First-principles data

According to transition-state theory on r2SCAN+rVV10 (no better than guessing on published processes), the initial uptake of tricarbonyl(trimethylenemethane)ruthenium after the inhibitor butanal (100 Pa; a layer with a one-molecule gap in each cell wherever it stays) on bare Ru(0001) versus amorphous HfO2 with 6.7 OH per nm² (precursor at 10 Pa) (remark: this method missed its lab check on sticking probabilities; first steps on ideal surfaces, not a film's selectivity; one patch of a glass that a learned potential made; the limits are for a further step that takes 1 s or no time; this approach missed its lab check on selectivity; uptake on HfO2 is rough; uptake on Ru(0001) is rough) has a lower limit of log10 of the uptake rate on Ru(0001) over that on HfO2 (150 °C) of 9.7, a lower limit of log10 of the uptake rate on Ru(0001) over that on HfO2 (250 °C) of 8.4, a lower limit of log10 of the uptake rate on Ru(0001) over that on HfO2 (350 °C) of 7.4, a upper limit of log10 of the uptake rate on Ru(0001) over that on HfO2 (150 °C) of 11.4, a upper limit of log10 of the uptake rate on Ru(0001) over that on HfO2 (250 °C) of 11.3 and a upper limit of log10 of the uptake rate on Ru(0001) over that on HfO2 (350 °C) of 9.7.